DFT results

Q: What does HSE06 give for Ba3Ca3Bi2SbH3 (R32) (at 4 GPa)?
A: The volume change is -9.805 %.

Q: What does PBE0 give for ScAlN2 (scandium aluminum nitride) (R-3m) (at 7.5 GPa)?
A: The calculated energy gap is 2.58 eV.

Q: What does N12 give for Ag2HgSnTe4 (I-42m)?
A: The ΔHf is -0.13 eV/atom.

Task: estimate the r2SCAN result for the Hf-Cu-Pd compound Hf2CuPd (Fm-3m).
Answer: density of states N(E) averaged over approximately EF ± 0.2 eV 0.974 states/eV per atom and average band velocity magnitude at EF 3.878 10⁵ m/s